Simulation summary

r2SCAN predicts that the 193Ir Mössbauer parameters of LaIrGeN [P4/nmm, #129] has a quadrupole splitting (Ir) of 1.83 mm/s, a field gradient Vzz (Ir) of 11.9 ×10²¹ V/m² and a field gradient's asymmetry (Ir) of 0.00.
r2SCAN predicts that the 197Au Mössbauer parameters of Mg2AuZn [Cmcm, #63] has a quadrupole splitting (Au) of 0.63 mm/s, a field gradient Vzz (Au) of 5.87 ×10²¹ V/m² and a field gradient's asymmetry (Au) of 0.15.
r2SCAN predicts that the 197Au Mössbauer parameters of Pd3Au2Bi [P-3m1, #164] has a quadrupole splitting (Au) of -0.08 mm/s, a field gradient Vzz (Au) of -0.71 ×10²¹ V/m² and a field gradient's asymmetry (Au) of 0.00.
r2SCAN+rVV10 gives the 197Au Mössbauer parameters of AuSn4Te2Se [P2/m, #10] a quadrupole splitting (Au) of -1.11 mm/s, a field gradient Vzz (Au) of -10.5 ×10²¹ V/m² and a field gradient's asymmetry (Au) of 0.02.
r2SCAN predicts that the 197Au Mössbauer parameters of Ta5Ir4Au [P4/mmm, #123] has a quadrupole splitting (Au) of -2.42 mm/s, a field gradient Vzz (Au) of -22.8 ×10²¹ V/m² and a field gradient's asymmetry (Au) of 0.00.
r2SCAN predicts that the 193Ir Mössbauer parameters of MnRh14Ir [P4/mmm, #123] has a quadrupole splitting (Ir) of 0.21 mm/s, a field gradient Vzz (Ir) of 1.39 ×10²¹ V/m² and a field gradient's asymmetry (Ir) of 0.00.
r2SCAN predicts that the 197Au Mössbauer spectrum of Y2AuZn2 [C2/m] has a quadrupole splitting (Au) of 2.82 mm/s, a field gradient Vzz (Au) of 26.0 ×10²¹ V/m² and a field gradient's asymmetry (Au) of 0.36.
r2SCAN gives the 193Ir Mössbauer parameters of Ca2CoRh2Ir2B4 [Fmmm, #69] a quadrupole splitting (Ir) of 5.04 mm/s, a field gradient Vzz (Ir) of 31.8 ×10²¹ V/m² and a field gradient's asymmetry (Ir) of 0.41.
r2SCAN gives the 197Au Mössbauer parameters of ThAu2Si2 [I4/mmm, #139] a quadrupole splitting (Au) of -1.54 mm/s, a field gradient Vzz (Au) of -14.5 ×10²¹ V/m² and a field gradient's asymmetry (Au) of 0.00.
r2SCAN predicts that the 193Ir Mössbauer parameters of Fe2Ir [C2/m, #12] has a quadrupole splitting (Ir) of 0.30 mm/s, a field gradient Vzz (Ir) of 1.78 ×10²¹ V/m² and a field gradient's asymmetry (Ir) of 0.74.
r2SCAN predicts that the 193Ir Mössbauer parameters of EuIr4B4 [P4_2/n, #86] has a quadrupole splitting (Ir) of -1.92 mm/s, a field gradient Vzz (Ir) of -11.2 ×10²¹ V/m² and a field gradient's asymmetry (Ir) of 0.83.
r2SCAN gives the 197Au Mössbauer parameters of Pd4Pt3Au2 [C2/m, #12] a quadrupole splitting (Au) of -0.27 mm/s, a field gradient Vzz (Au) of -2.25 ×10²¹ V/m² and a field gradient's asymmetry (Au) of 0.85.
r2SCAN gives the 197Au Mössbauer spectrum of Ba2AuZn5 [Cmcm] a quadrupole splitting (Au) of 3.48 mm/s, a field gradient Vzz (Au) of 31.3 ×10²¹ V/m² and a field gradient's asymmetry (Au) of 0.56.
r2SCAN predicts that the 197Au Mössbauer parameters of Y3Au2In9 [Immm, #71] has a quadrupole splitting (Au) of 0.59 mm/s, a field gradient Vzz (Au) of 4.97 ×10²¹ V/m² and a field gradient's asymmetry (Au) of 0.86.
r2SCAN gives the 193Ir Mössbauer parameters of ScIr2PdB [P4/mmm, #123] a quadrupole splitting (Ir) of 3.24 mm/s, a field gradient Vzz (Ir) of 18.4 ×10²¹ V/m² and a field gradient's asymmetry (Ir) of 0.96.
r2SCAN predicts that the 193Ir Mössbauer parameters of BaCoIrP2 [I-4m2, #119] has a quadrupole splitting (Ir) of 0.67 mm/s, a field gradient Vzz (Ir) of 4.36 ×10²¹ V/m² and a field gradient's asymmetry (Ir) of 0.00.
r2SCAN gives the 193Ir Mössbauer parameters of Sr2IrAu3Ge4 [P-4m2, #115] a quadrupole splitting (Ir) of -0.61 mm/s, a field gradient Vzz (Ir) of -3.98 ×10²¹ V/m² and a field gradient's asymmetry (Ir) of 0.00.
r2SCAN gives the 197Au Mössbauer parameters of CaAu3 [P6_3/mmc, #194] a quadrupole splitting (Au) of 1.26 mm/s, a field gradient Vzz (Au) of 11.5 ×10²¹ V/m² and a field gradient's asymmetry (Au) of 0.49.
r2SCAN predicts that the 197Au Mössbauer spectrum of Y2AuSn [P21/m] has a quadrupole splitting (Au) of 1.67 mm/s, a field gradient Vzz (Au) of 14.5 ×10²¹ V/m² and a field gradient's asymmetry (Au) of 0.72.
r2SCAN predicts that the 193Ir Mössbauer parameters of La2IrAgZn4 [Amm2, #38] has a quadrupole splitting (Ir) of 5.97 mm/s, a field gradient Vzz (Ir) of 38.4 ×10²¹ V/m² and a field gradient's asymmetry (Ir) of 0.22.
r2SCAN+rVV10 predicts that the 193Ir Mössbauer spectrum of Ra5IrBr5 [C2/m] has a quadrupole splitting (Ir) of 5.61 mm/s, a field gradient Vzz (Ir) of 36.0 ×10²¹ V/m² and a field gradient's asymmetry (Ir) of 0.26.
r2SCAN predicts that the 197Au Mössbauer spectrum of CsAu(SO4)2 [P21/c] has a quadrupole splitting (Au) of 0.27 mm/s, a field gradient Vzz (Au) of 2.32 ×10²¹ V/m² and a field gradient's asymmetry (Au) of 0.71.
r2SCAN gives the 193Ir Mössbauer parameters of Na4IrO4 [I4/m, #87] a quadrupole splitting (Ir) of 8.35 mm/s, a field gradient Vzz (Ir) of 54.1 ×10²¹ V/m² and a field gradient's asymmetry (Ir) of 0.00.
r2SCAN+rVV10 predicts that the 197Au Mössbauer spectrum of AuTe2I [Pmma] has a quadrupole splitting (Au) of 1.94 mm/s, a field gradient Vzz (Au) of 17.9 ×10²¹ V/m² and a field gradient's asymmetry (Au) of 0.32.
r2SCAN gives the 193Ir Mössbauer parameters of SrTiIr [P4/nmm, #129] a quadrupole splitting (Ir) of -1.93 mm/s, a field gradient Vzz (Ir) of -12.5 ×10²¹ V/m² and a field gradient's asymmetry (Ir) of 0.00.
r2SCAN gives the 197Au Mössbauer spectrum of La5Pd2Au2 [Cmce] a quadrupole splitting (Au) of -2.17 mm/s, a field gradient Vzz (Au) of -19.1 ×10²¹ V/m² and a field gradient's asymmetry (Au) of 0.66.
r2SCAN predicts that the 197Au Mössbauer spectrum of Rh2Pt9Au [P4/mmm] has a quadrupole splitting (Au) of 0.32 mm/s, a field gradient Vzz (Au) of 3.01 ×10²¹ V/m² and a field gradient's asymmetry (Au) of 0.00.
r2SCAN+rVV10 predicts that the 197Au Mössbauer parameters of NaAuSnTe2 [P2/c, #13] has a quadrupole splitting (Au) of 3.59 mm/s, a field gradient Vzz (Au) of 30.7 ×10²¹ V/m² and a field gradient's asymmetry (Au) of 0.80.
r2SCAN+rVV10 predicts that the 197Au Mössbauer parameters of La3AuTe2 [C2/m, #12] has a quadrupole splitting (Au) of -0.68 mm/s, a field gradient Vzz (Au) of -6.29 ×10²¹ V/m² and a field gradient's asymmetry (Au) of 0.29.
r2SCAN gives the 193Ir Mössbauer parameters of Zr2Ir2Au [P4/mbm, #127] a quadrupole splitting (Ir) of 2.08 mm/s, a field gradient Vzz (Ir) of 13.4 ×10²¹ V/m² and a field gradient's asymmetry (Ir) of 0.24.
r2SCAN gives the 197Au Mössbauer parameters of KAuP2 [C2/c, #15] a quadrupole splitting (Au) of -7.73 mm/s, a field gradient Vzz (Au) of -72.9 ×10²¹ V/m² and a field gradient's asymmetry (Au) of 0.01.
r2SCAN predicts that the 193Ir Mössbauer parameters of Sr2IrPtIn4 [Amm2, #38] has a quadrupole splitting (Ir) of 2.38 mm/s, a field gradient Vzz (Ir) of 15.4 ×10²¹ V/m² and a field gradient's asymmetry (Ir) of 0.03.